Computed values

| Formula | Case | Functional | Remark | Standard deviation over atoms of the initial-state N 1s shift [eV] |
|---|---|---|---|---|
| (001)Si/Si$_4$O$_5$N$_2$ structure | mean line of the regular N atoms inside the amorphous Si4O5N2 in a stack | PBEsol on HSE06 geometries | one small model of the interface | 0.24 |
| h-BN on monolayer MoS2 | mean line of the regular N atoms inside the h-BN in a stack | PBEsol on HSE06+D3(BJ) geometries | one small model of the interface | 0.00 |
| (111)Si/Si$_3$N$_4$ structure | mean line of the regular N atoms inside the amorphous Si3N4 in a stack | PBEsol on HSE06 geometries | one small model of the interface | 0.43 |